Calculated properties

According to DFT (r2SCAN), Cr on Ti's site in tetragonal PbTiO3 [P4mm] has a number of unpaired electrons per defect of charge +2 of 0.0, a number of unpaired electrons per defect of charge +1 of 1, a number of unpaired electrons per defect of charge 0 of 2, a number of unpaired electrons per defect of charge -1 of 3, a μ_Cr in the PAW sphere at defect charge state q = +1 of 1.01 μB and a μ_Cr in the PAW sphere at defect charge state q = 0 of 1.83 μB.
At the DFT (r2SCAN) level, Si on O's site in ZrO2 [P42/nmc] (remark: a lower state may be missing) shows a number of unpaired electrons per defect of charge -2 of 0.0.
At the DFT (r2SCAN) level, a K(Al) center in monoclinic InAl7N8 [#8] (ordered alloy, Wyckoff position 2a, coordinated by 4 N at an average distance of 1.91 Å) (remark: a lower state may be missing) shows a number of unpaired electrons per defect of charge -1 of 1 and a number of unpaired electrons per defect of charge -2 of 0.0.
According to DFT (r2SCAN), a Pd(Si) center in 4H-silicon carbide (site 2b, first coordination shell 4 × C, average site–C distance 1.89 Å) (remark: the spin is unsure) has a number of unpaired electrons per defect of charge +2 of 0.0, a number of unpaired electrons per defect of charge +1 of 1, a number of unpaired electrons per defect of charge 0 of 2, a number of unpaired electrons per defect of charge -1 of 3, a number of unpaired electrons per defect of charge -2 of 2 and a μ_Pd in the PAW sphere at defect charge state q = +1 of 0.29 μB.
According to DFT (r2SCAN), a K(Si) center in tetragonal GeSi3 [#115] (ordered alloy, Wyckoff position 2g with 2 Si and 2 Ge neighbors at an average distance of 2.38 Å) (remark: the spin is unsure) has a number of unpaired electrons per defect of charge +1 of 2, a number of unpaired electrons per defect of charge 0 of 1, a μ_K in the PAW sphere at defect charge state q = +1 of 0.06 μB and a μ_K in the PAW sphere at defect charge state q = 0 of 0.03 μB.
According to DFT (r2SCAN), an Al(i) center in B-tantalum pentoxide (remark: a lower state may be missing) has a number of unpaired electrons per defect of charge +3 of 0.0 and a number of unpaired electrons per defect of charge +2 of 1.
According to DFT (r2SCAN), an Au(i) center in low quartz (silica) (remark: the spin is unsure; a lower state may be missing) has a number of unpaired electrons per defect of charge +2 of 1, a number of unpaired electrons per defect of charge +1 of 0.0, a number of unpaired electrons per defect of charge -1 of 0.0 and a μ_Au in the PAW sphere at defect charge state q = +2 of 0.53 μB.
According to DFT (r2SCAN), a Rh(La) center in hexagonal lanthanum oxide [#164] (remark: the spin is unsure) has a number of unpaired electrons per defect of charge -2 of 0.0, a number of unpaired electrons per defect of charge -4 of 0.0, a μ_Rh in the PAW sphere at defect charge state q = +5 of 1.41 μB, a μ_Rh in the PAW sphere at defect charge state q = +3 of 1.56 μB, a μ_Rh in the PAW sphere at defect charge state q = +2 of 1.30 μB and a μ_Rh in the PAW sphere at defect charge state q = +1 of 1.85 μB.
At the DFT (r2SCAN) level, a Ta(Hf) center in monoclinic hafnium oxide (remark: the spin is unsure) shows a number of unpaired electrons per defect of charge +1 of 0.0, a number of unpaired electrons per defect of charge 0 of 1, a number of unpaired electrons per defect of charge -1 of 2, a μ_Ta in the PAW sphere at defect charge state q = 0 of 0.66 μB and a μ_Ta in the PAW sphere at defect charge state q = -1 of 1.18 μB.
According to DFT (r2SCAN), a Ga(Zr) center in orthorhombic HfZrO4 (HZO) [#65] has a number of unpaired electrons per defect of charge +2 of 1, a number of unpaired electrons per defect of charge 0 of 1, a number of unpaired electrons per defect of charge -1 of 0.0 and a μ_Ga in the PAW sphere at defect charge state q = +2 of -0.01 μB.
According to DFT (r2SCAN), C on O's site in MgO [Fm-3m] (remark: the spin is unsure) has a number of unpaired electrons per defect of charge +4 of 0.0, a number of unpaired electrons per defect of charge +1 of 3, a number of unpaired electrons per defect of charge 0 of 2, a number of unpaired electrons per defect of charge -1 of 1, a number of unpaired electrons per defect of charge -2 of 0.0 and a μ_C in the PAW sphere at defect charge state q = +1 of 1.23 μB.
According to r2SCAN+rVV10, a Ge(S) center in 3R-molybdenum disulfide (site 3a, first coordination shell 3 × Mo, average site–Mo distance 2.40 Å) (remark: the spin is unsure) has a number of unpaired electrons per defect of charge -1 of 1, a number of unpaired electrons per defect of charge -2 of 0.0 and a μ_Ge in the PAW sphere at defect charge state q = -1 of 0.27 μB.
At the DFT (r2SCAN) level, a Co(Zn) center in cubic zinc selenide shows a number of unpaired electrons per defect of charge 0 of 3, a number of unpaired electrons per defect of charge -1 of 2, a μ_Co in the PAW sphere at defect charge state q = 0 of 2.44 μB and a μ_Co in the PAW sphere at defect charge state q = -1 of 1.86 μB.
At the DFT (r2SCAN) level, a Ti(Ga) center in 3C-gallium phosphide (remark: the spin is unsure) shows a number of unpaired electrons per defect of charge +1 of 0.0, a number of unpaired electrons per defect of charge 0 of 1, a number of unpaired electrons per defect of charge -1 of 2, a μ_Ti in the PAW sphere at defect charge state q = 0 of 0.81 μB and a μ_Ti in the PAW sphere at defect charge state q = -1 of 1.33 μB.
According to DFT (r2SCAN), a Fe(i) center in rhombohedral ZnInGaO4 (indium gallium zinc oxide) [#160] (remark: a lower state may be missing; the guest may have taken a host atom's site) has a number of unpaired electrons per defect of charge +3 of 5 and a μ_Fe in the PAW sphere at defect charge state q = +3 of 4.03 μB.
According to r2SCAN+rVV10, a S(Sb) center in cubic AlSb (aluminum antimonide) [#216] has a number of unpaired electrons per defect of charge +1 of 0.0, a number of unpaired electrons per defect of charge 0 of 1 and a μ_S in the PAW sphere at defect charge state q = 0 of 0.05 μB.
According to DFT (r2SCAN), a Li(i) center in cubic Cu2O (cuprous oxide) [#224] (remark: a lower state may be missing) has a number of unpaired electrons per defect of charge +1 of 0.0, a number of unpaired electrons per defect of charge 0 of 1 and a μ_Li in the PAW sphere at defect charge state q = 0 of 0.00 μB.
At the DFT (r2SCAN) level, vanadium (V, which isn't a vacancy) on Si's site in diamond cubic Si [Fd-3m] shows a number of unpaired electrons per defect of charge -1 of 2 and a μ_V in the PAW sphere at defect charge state q = -1 of 1.85 μB.
At the DFT (r2SCAN) level, a Hf(Si) center in alpha-silicon nitride [#159] (6c site, 4-fold coordinated by nitrogen, average site–N distance 1.74 Å) (remark: the spin is unsure) shows a number of unpaired electrons per defect of charge 0 of 0.0, a number of unpaired electrons per defect of charge -1 of 1, a number of unpaired electrons per defect of charge -2 of 0.0, a number of unpaired electrons per defect of charge -3 of 1, a number of unpaired electrons per defect of charge -4 of 0.0 and a μ_Hf in the PAW sphere at defect charge state q = -1 of 0.35 μB.
At the DFT (r2SCAN) level, a Cr(Zn) center in zincite (zinc oxide) shows a number of unpaired electrons per defect of charge +2 of 2, a number of unpaired electrons per defect of charge +1 of 3, a μ_Cr in the PAW sphere at defect charge state q = +2 of 1.78 μB and a μ_Cr in the PAW sphere at defect charge state q = +1 of 2.56 μB.
At the DFT (r2SCAN) level, a N(i) center in CuAu-ordered GaAlAs2 (chemically ordered alloy) (remark: the spin is unsure; a lower state may be missing) shows a number of unpaired electrons per defect of charge +1 of 0.0, a number of unpaired electrons per defect of charge 0 of 1, a number of unpaired electrons per defect of charge -1 of 0.0 and a μ_N in the PAW sphere at defect charge state q = 0 of 0.06 μB.
According to DFT (r2SCAN), a W(i) center in trigonal yttrium oxyfluoride (remark: the spin is unsure; a lower state may be missing) has a number of unpaired electrons per defect of charge +6 of 0.0, a number of unpaired electrons per defect of charge +5 of 1, a number of unpaired electrons per defect of charge +4 of 2, a number of unpaired electrons per defect of charge +3 of 1, a number of unpaired electrons per defect of charge +2 of 0.0 and a number of unpaired electrons per defect of charge +1 of 1.
According to DFT (r2SCAN), a Mo(Ba) center in tetragonal barium titanate (remark: the perfect host is probably unstable at 0 K; the spin is unsure) has a number of unpaired electrons per defect of charge +4 of 0.0, a number of unpaired electrons per defect of charge +3 of 1, a number of unpaired electrons per defect of charge +2 of 2, a μ_Mo in the PAW sphere at defect charge state q = +3 of 0.86 μB and a μ_Mo in the PAW sphere at defect charge state q = +2 of 1.68 μB.
According to r2SCAN+rVV10, interstitial Ta in 2H-MoSe2 [P63/mmc] (remark: the spin is unsure; a lower state may be missing) has a number of unpaired electrons per defect of charge +3 of 2, a number of unpaired electrons per defect of charge +2 of 3, a number of unpaired electrons per defect of charge -1 of 0.0, a μ_Ta in the PAW sphere at defect charge state q = +3 of 1.15 μB and a μ_Ta in the PAW sphere at defect charge state q = +2 of 1.60 μB.